DFT results

rev-vdW-DF2 with spin-orbit coupling predicts that a 6-layer MoS$_{2}$ with stacking sequence AbA-BcB-AbA-BcB-CaC-BcB (site order: bottom to top, uppercase = anion) (remark: not checked against measurements) has a V_2 − V_1 (mean electrostatic potential at each layer's atoms, layers numbered from the bottom) of -51.4 mV, a V_3 − V_2 (mean electrostatic potential at each layer's atoms, layers numbered from the bottom) of 60.5 mV, a V_4 − V_3 (mean electrostatic potential at each layer's atoms, layers numbered from the bottom) of -62.2 mV, a V_5 − V_4 (mean electrostatic potential at each layer's atoms, layers numbered from the bottom) of -61.6 mV and a V_6 − V_5 (mean electrostatic potential at each layer's atoms, layers numbered from the bottom) of 51.3 mV.

optB86b-vdW gives a 5-layer stack of MoSe2 in AbA CaC BcB CaC AbA stacking (sites lettered from the bottom, anions in capitals) (remark: not checked against measurements) a V_2 − V_1 (mean electrostatic potential at each layer's atoms, layers numbered from the bottom) of 59.9 mV, a V_3 − V_2 (mean electrostatic potential at each layer's atoms, layers numbered from the bottom) of 50.3 mV, a V_4 − V_3 (mean electrostatic potential at each layer's atoms, layers numbered from the bottom) of -50.3 mV and a V_5 − V_4 (mean electrostatic potential at each layer's atoms, layers numbered from the bottom) of -59.9 mV.

r2SCAN+rVV10 gives a 5-layer stack of H-MoTe2 in AbA CaC AbA BcB CaC stacking (sites lettered from the bottom, anions in capitals) (remark: not checked against measurements) a V_2 − V_1 (mean electrostatic potential at each layer's atoms, layers numbered from the bottom) of 55.6 mV, a transferred electron density Δn from layer 1 (lower) to layer 2 (upper) of -1.66 ×10¹² cm⁻², a V_3 − V_2 (mean electrostatic potential at each layer's atoms, layers numbered from the bottom) of -51.3 mV, a transferred electron density Δn from layer 2 (lower) to layer 3 (upper) of 1.60 ×10¹² cm⁻², a V_4 − V_3 (mean electrostatic potential at each layer's atoms, layers numbered from the bottom) of -54.3 mV and a transferred electron density Δn from layer 3 (lower) to layer 4 (upper) of 1.59 ×10¹² cm⁻².